Simulation summary

Sc₃In₂Al [P4/mmm, No. 123], Cd(In) defect, 1/8 substitution by hybrid DFT (HSE06) -> substitutional energy 0.3 eV
V₄AuC₂S [P-6m2, No. 187], Ni(V) defect (site 2 of 2), 1/16 substitution by DFT-PBEsol -> substitutional energy 1.7 eV
Ti4Nb4Si5Ge3 [Pm], As substituting for Si (site 3 of 5), 1 in 10 by DFT-PBEsol -> substitutional energy 0.1 eV
Ba₅Al₅Sn [P-6m2, No. 187], Hg(Al) defect (4-fold site), 1/20 substitution by hybrid DFT (HSE06) -> substitutional energy -0.2 eV
monoclinic InVO₄ [C2/m, No. 12], Ge(In) defect (site 2 of 2), 1/4 substitution by r2SCAN+D3(BJ) -> substitutional energy 2.0 eV
Sc5Ge3 [P63/mcm], In substituting for Sc (8-fold site), 1 in 20 by DFT (r2SCAN) -> substitutional energy 1.8 eV
C15 ZrMo₂ [Fd-3m, No. 227], Nb(Zr) defect, 1/8 substitution by LAK (remark: doubtful: it includes the strain energy of another functional's geometry) -> substitutional energy 0.5 eV
MgZr₆N [P-1, No. 2], Hf(Zr) defect (14-fold site), 1/18 substitution by hybrid DFT (HSE06) -> substitutional energy 0.1 eV
Ta₃NbV₂C₆ [P4mm, No. 99], Hf(V) defect (site 1 of 2), 1/8 substitution by DFT (r2SCAN) -> substitutional energy -1.3 eV
In₂GaBP₄ [Pm, No. 6], As(P) defect (site 4 of 4), 1/16 substitution by DFT (LDA) -> substitutional energy -0.1 eV
pyrite-type RuO₂, W(Ru) defect, 1/8 substitution by r2SCAN+SOC -> substitutional energy -2.8 eV
MgNiP₂O₇ [C2, No. 5], S(O) defect (site 1 of 4), 1/21 substitution by hybrid DFT (HSE06) (remark: doubtful: it includes the strain energy of another functional's geometry) -> substitutional energy 4.9 eV
Fe₃Ge [Fm-3m, No. 225], Au(Fe) defect (next to 8 Fe), 1/24 substitution by DFT (r2SCAN) (remark: doubtful: it includes the strain energy of another functional's geometry) -> substitutional energy 1.6 eV
HfPdIn [P31m, No. 157], Pb(In) defect, 1/9 substitution by DFT-PBEsol -> substitutional energy 0.7 eV
NbO-type MoN, O(N) defect, 1/12 substitution by hybrid DFT (HSE06) -> substitutional energy -2.6 eV
NbV₄Fe₅ [P4/mmm, No. 123], Ru(Fe) defect (14-fold site), 1/20 substitution by DFT-PBEsol -> substitutional energy -0.1 eV